amorphous In3GaZn2O8 capped with amorphous Al2O3, In atom (bonded to 4 O at 2.06 to 2.22 Å and 1 N at 2.16 Å; bonded to the added N; 6.4 Å into the amorphous In3GaZn2O8 from the interface) at an O vacancy with added N (charge -1; 6.8 Å into the amorphous In3GaZn2O8 from the interface) in a stack by HSE06 (remark: one small model of the interface; includes a wider rearrangement of the stack) => IAO-derived net atomic charge q(In) in the ground state 1.12 e
amorphous InGaZnO4 capped with amorphous Al2O3, In atom (bonded to 5 O at 2.07 to 2.19 Å; 2.7 Å from the defect's centre; 6.1 Å into the amorphous InGaZnO4 from the interface) at an O vacancy with added 2 H (charge +4; 6.3 Å into the amorphous InGaZnO4 from the interface) in a stack by HSE06 (remark: one small model of the interface; includes a wider rearrangement of the stack; an unsure alignment; the passivant doesn't stay bonded at the defect) => IAO-derived net atomic charge q(In) in the ground state 1.23 e
amorphous In3GaZn2O8 capped with amorphous HfO2, In atom (bonded to 5 O at 2.05 to 2.25 Å; 2.4 Å from the defect's centre; 4.4 Å into the amorphous In3GaZn2O8 from the interface) at interstitial H (charge +1; 6.2 Å into the amorphous In3GaZn2O8 from the interface) in a stack by HSE06 (remark: one small model of the interface) => IAO-derived net atomic charge q(In) in the ground state 1.22 e